DFT results

Crystal; Space group; Functional; Compression modulus [GPa]
SrCu2O3; Cmmm; DFT-r2SCAN; 108